r²SCAN+rVV10 predicts that the etch step (*N)Si(OH)3 + H2O(g) → *NH + Si(OH)4(g) (H2O breaking the last Si-N back bond; once the site has reacted with 2 H2O) on β-Si$_{3}$N$_{4}$(0001) with surface group densities of 6.0 nm⁻² for OH and 6.0 nm⁻² for NH (1.50 nm² slab model) (remark: the reference surface relaxed to a lower form; the surface is metastable, as it has a lower form) has a ΔE$_{ZPE}$, adsorbed reactant to TS of -0.08 eV, a vibrational zero-point correction to the saddle-point energy relative to the infinitely separated reactants of 0.03 eV, a zero-point energy term in the adsorption energy of the pre-reaction complex of 0.11 eV and a zero-point vibrational energy (ZPVE) correction to the reaction energy, with reactants and products at infinite separation of 0.02 eV.
r²SCAN+rVV10 gives the etch step (*Ge)(*GeH)2Ge(OH) + HF(g) → (*Ge)(*GeH)GeF(OH) + *GeH2 (HF breaking the Ge-Ge chain bond) on Ge(110), with one H on each top Ge atom (1.36 nm² cell) a ΔE$_{ZPE}$, adsorbed reactant to TS of -0.15 eV, a vibrational zero-point correction to the saddle-point energy relative to the infinitely separated reactants of -0.07 eV, a zero-point energy term in the adsorption energy of the pre-reaction complex of 0.08 eV and a zero-point vibrational energy (ZPVE) contribution to the reaction energy from isolated reactants to product of 0.02 eV.
r²SCAN+rVV10 gives the reaction CH3* + H* → CH4(g) (recombinative desorption) at two bonded surface atoms (Ga-CH3 and N-H) on clean GaN(10$\bar{1}$0) but for one In atom in the closest like top site not directly bonded to the site (lateral cell area of 1.32 nm²) a zero-point vibrational energy correction to the barrier height of -0.15 eV and a difference in zero-point energy between the separated products and the reactant state (products minus reactant) of -0.08 eV.
r²SCAN+rVV10 gives the reaction O-In(NMe2)2* + H2O → O-In(NMe2)(OH)* + HNMe2 (co-reactant's ligand exchange; following O-H* + In(NMe2)3 → O-In(NMe2)2* + HNMe2; the grafted In is bonded to one O and two OH of the surface) on hydroxylated (010) surface of β-Ga$_{2}$O$_{3}$ with terminal and bridging OH densities of 5.8 and 5.8 nm⁻², respectively (lateral cell area of 1.37 nm²) (remark: the saddle covers only a later part of the step) a zero-point correction to the activation barrier, from the start of the path of -0.01 eV and a ZPE contribution to the saddle-point energy relative to the separated reactants of 0.20 eV.
r²SCAN+rVV10 predicts that the etch step SF4(g) → F (on 1 Si) + SF3 (on 1 Si) (SF4 breaking its S-F bond) on Si(111)(2×2) surface reconstructed with adatoms and rest atoms, no adsorbates (A = 1.54 nm² per surface cell) has a ZPE(TS) − ZPE(adsorbed state) of -0.01 eV, a change in zero-point energy from the separated reactants to the transition state of -0.01 eV, a zero-point energy change upon adsorption prior to reaction of 0 eV and a change in zero-point energy from the separated reactants to the product of 0.02 eV.
r²SCAN+rVV10 gives the reaction N-TaCl4* + H → N-TaCl3* + HCl (ligand's removal by a hydrogen atom; following N-H* + TaCl5 → N-TaCl4* + HCl; the grafted Ta is bonded to one N of the surface) on θ-TaN(0001) terminated by a full layer of NH at the sites of the next N layer (lateral cell area of 0.89 nm²) a change in activation energy on including ZPE, with the adsorbed state as the initial state of 0.01 eV.
r²SCAN+rVV10 gives the etch step (*Si)2(*SiF)GeF + HF(g) → (*Si)2GeF2 + *SiHF (HF breaking the Ge-Si dimer bond) on Si$_{0.5}$Ge$_{0.5}$(100)(2×1) with one F per dimer atom (initial Ge site coordination: 1 F at 1.74 Å + 3 Si at 2.40/2.41/2.46 Å, A$_{cell}$ = 1.22 nm²) (remark: one random arrangement of the alloy) a ZPE(TS) − ZPE(adsorbed state) of -0.08 eV and a zero-point energy change upon adsorption prior to reaction of 0.07 eV.
r²SCAN+rVV10 gives the reaction O-Mn(iPr-amd)* + H2 → O-MnH* + HiPr-amd (co-reactant's ligand exchange; following O-H* + Mn(iPr-amd)2 → O-Mn(iPr-amd)* + HiPr-amd; the grafted Mn is bonded to one O and one OH of the surface; iPr-amd = N,N'-diisopropylacetamidinato) on α-cristobalite SiO$_{2}$(101) surface with a single-silanol density of 4.9 nm⁻² (lateral cell area of 1.63 nm²) a change in activation energy on including ZPE, with the adsorbed state as the initial state of 0.03 eV, a ZPE contribution to the saddle-point energy relative to the separated reactants of 0.10 eV, a ZPE shift of the initial-state adsorption energy (before reaction) of 0.07 eV and a ZPE contribution to the overall reaction energy, with reactants and products both at infinite separation of 0.23 eV.
r²SCAN+rVV10 gives the ligand transfer F* + SiCl2(CH3)2 → Cl* + SiFCl(CH3)2, which hands Cl to a top In atom (originally bonded to 3 O and 3 F) on fluorinated bixbyite In$_{2}$O$_{3}$(111) with 3.4 F/nm² (A = 1.78 nm² per surface cell) (remark: the reagent may bind far more strongly at the surface's O) a ZPE(TS) − ZPE(adsorbed state) of 0.01 eV and a zero-point energy change upon adsorption prior to reaction of 0.02 eV.
r²SCAN+rVV10 gives the reaction TaCl5 → TaCl4* + Cl* (dissociative adsorption) on Cu(111) clean surface (lateral cell area of 0.88 nm²) a change in activation energy on including ZPE, with the adsorbed state as the initial state of -0.01 eV, a ZPE contribution to the saddle-point energy relative to the separated reactants of -0.01 eV, a ZPE shift of the initial-state adsorption energy (before reaction) of 0.00 eV and a zero-point correction to ΔE$_{rxn}$, from the separated reactants to the product of 0.00 eV.
r²SCAN+rVV10 predicts that the reaction SiCl2(g) + H* → SiHCl2* (insertion in a surface bond) at a surface Si atom on H-covered 3C-SiC(001) 2×1 surface (lateral cell area of 1.52 nm²) has a change in activation energy on including ZPE, with the adsorbed state as the initial state of -0.02 eV, a ZPE contribution to the saddle-point energy relative to the separated reactants of -0.01 eV, a ZPE shift of the initial-state adsorption energy (before reaction) of 0.01 eV and a zero-point correction to ΔE$_{rxn}$, from the separated reactants to the product of 0.06 eV.
r²SCAN+rVV10 gives the reaction Ni(CO)4 → Ni(CO)3* + CO (neutral ligand's displacement) on hydroxylated monoclinic HfO$_{2}$($\bar{1}$11) surface with terminal and bridging OH densities of 2.3 and 2.3 nm⁻², respectively (lateral cell area of 1.31 nm²) a change in activation energy on including ZPE, with the adsorbed state as the initial state of -0.06 eV, a ZPE contribution to the saddle-point energy relative to the separated reactants of -0.03 eV, a ZPE shift of the initial-state adsorption energy (before reaction) of 0.03 eV and a ZPE contribution to the overall reaction energy, with reactants and products both at infinite separation of -0.06 eV.
r²SCAN+rVV10 predicts that the reaction CoCp(CO)2 → Co(C5H5)(CO)* + CO* (dissociative adsorption) on Ag(111) clean surface (lateral cell area of 1.15 nm²) has a change in activation energy on including ZPE, with the adsorbed state as the initial state of -0.09 eV, a ZPE contribution to the saddle-point energy relative to the separated reactants of -0.09 eV, a ZPE shift of the initial-state adsorption energy (before reaction) of 0.00 eV and a zero-point correction to ΔE$_{rxn}$, from the separated reactants to the product of -0.09 eV.
r²SCAN+rVV10 gives the etch step (*N)2(*NH)GaBr → the surface without it + GaBr(g) (GaBr leaving; once the site has reacted with 1 HBr) on GaN(10$\bar{1}$0) (clean surface) (0.99 nm² slab model) (remark: it's only for a move to another site; the saddle covers only part of the step; the saddle may be that of another motion) a ΔZPE‡ of -0.08 eV.
r²SCAN+rVV10 predicts that the ligand transfer F* + AlCl(CH3)2 → Cl* + AlF(CH3)2, which hands Cl to a top Sc atom (originally bonded to 5 F; already with 2 Cl in place of as many F) on fivefold site of ScF$_{3}$(100) (A = 1.62 nm² per surface cell) (remark: other bonds change too) has a ZPE(TS) − ZPE(adsorbed state) of -0.04 eV, a change in zero-point energy from the separated reactants to the transition state of 0.04 eV and a ZPE(separated products) − ZPE(separated reactants) of 0.00 eV.
r²SCAN+rVV10 predicts that the reaction H2 → H* + H* (dissociative adsorption) on bare Au(111) (1.16 nm² cell) has a change in activation energy on including ZPE, with the adsorbed state as the initial state of -0.05 eV, a ZPE contribution to the saddle-point energy relative to the separated reactants of -0.02 eV, a ZPE shift of the initial-state adsorption energy (before reaction) of 0.03 eV and a zero-point correction to ΔE$_{rxn}$, from the separated reactants to the product of -0.01 eV.
r²SCAN+rVV10 predicts that the ligand transfer F* + SiHCl(CH3)2 → H* + SiFCl(CH3)2, which hands H to a top Ga atom (originally bonded to 5 F) on GaF3(01-12) at its fivefold site (2.01 nm² cell) has a ZPE(TS) − ZPE(adsorbed state) of -0.01 eV, a change in zero-point energy from the separated reactants to the transition state of 0.03 eV, a zero-point energy change upon adsorption prior to reaction of 0.03 eV and a ZPE(separated products) − ZPE(separated reactants) of -0.02 eV.
r²SCAN+rVV10 gives the reaction SiH(NMe2)3 → SiH(NMe2)2* + NMe2* (dissociative adsorption) on non-crystalline InGaZnO$_{4}$ with an adsorbate-free surface (lateral cell size 1.16 nm²) (remark: one patch of a glass that a learned potential made) a change in zero-point energy from the adsorbed initial state to the transition state of -0.03 eV, a ΔE$_{ZPE}$ of the TS, referenced to infinitely separated reactants of 0.01 eV and a zero-point-energy change from the separated reactants to the product of -0.02 eV.
r²SCAN+rVV10 predicts that the ligand transfer F* + BCl3 → Cl* + BFCl2, which hands Cl to a top Li atom (originally bonded to 5 F) on LiF(100) slab (A = 1.18 nm² per surface cell) (remark: the saddle may be that of another motion) has a ZPE(TS) − ZPE(adsorbed state) of 0.01 eV and a change in zero-point energy from the separated reactants to the transition state of 0.04 eV.
r²SCAN+rVV10 gives the reaction O-H* + Al2Me6 → O-Al2Me5* + CH4 (first ligand exchange) on (0001) surface of α-Al$_{2}$O$_{3}$, hydroxylated with 15.3 bridging OH per nm² (lateral cell size 1.37 nm²) a change in zero-point energy from the adsorbed initial state to the transition state of -0.13 eV, a ΔE$_{ZPE}$ of the TS, referenced to infinitely separated reactants of -0.02 eV and a ΔE$_{ZPE}$ of reaction, separated products minus separated reactants of -0.07 eV.
r²SCAN+rVV10 gives the etch step *Mo + *NH2 + HF(g) → *Mo-F + NH3(g) (HF turning NH2 into NH3; once the site has reacted with 2 HF) on bare β-Mo2N(001) (1.44 nm² cell) (remark: r2SCAN+rVV10's magnetism here may be an artefact; the surface is metastable, as it has a lower form) a ZPE(TS) − ZPE(adsorbed state) of -0.03 eV, a change in zero-point energy from the separated reactants to the transition state of 0.02 eV and a zero-point energy change upon adsorption prior to reaction of 0.05 eV.
r²SCAN+rVV10 predicts that the reaction Bi(CH3)3(g) → Bi(CH3)2* + CH3* (dissociative adsorption; Bi(CH3)2 goes to the As atom and CH3 to the In atom) at two bonded surface atoms (bare In and bare As) on clean InAs (110) facet (lateral cell area of 1.57 nm²) has a change in activation energy on including ZPE, with the adsorbed state as the initial state of -0.04 eV, a ZPE contribution to the saddle-point energy relative to the separated reactants of 0.00 eV, a ZPE shift of the initial-state adsorption energy (before reaction) of 0.04 eV and a zero-point correction to ΔE$_{rxn}$, from the separated reactants to the product of 0.01 eV.
r²SCAN+rVV10 gives the etch step CHF3(g) → CHF2 (on 1 O and 1 Ru) + F (on 1 Ru) (CHF3 breaking its C-F bond) on unpassivated RuO$_{2}$(110) surface (A = 1.18 nm² per surface cell) (remark: r2SCAN+rVV10's magnetism here may be an artefact) a ZPE(TS) − ZPE(adsorbed state) of -0.08 eV, a change in zero-point energy from the separated reactants to the transition state of -0.04 eV, a zero-point energy change upon adsorption prior to reaction of 0.04 eV and a change in zero-point energy from the separated reactants to the product of 0.03 eV.
r²SCAN+rVV10 gives the etch step (*As)2(*AsBr)InBr → the surface without it + InBr(g) (InBr leaving; once the site has reacted with 1 Br2) on unpassivated In$_{0.5}$Ga$_{0.5}$As(110) surface (A = 1.46 nm² per surface cell) (remark: it's only for a move to another site; the alloy is an ordered stand-in; the saddle may be that of another motion) a ΔE$_{ZPE}$ for the activation barrier of -0.04 eV.